crystal; space group; case; method; remark; result
Cr₃Rh₁₃; No. 38; -; PET-OMat-S (machine-learned potential); -; formation energy -0.1 eV/atom
Ge₂Ga₂Te₅; No. 164; -0.5% isotropic strain within the (0001) plane; r²SCAN+rVV10; doubtful; energy relative to the unstrained cell 0.541 meV/atom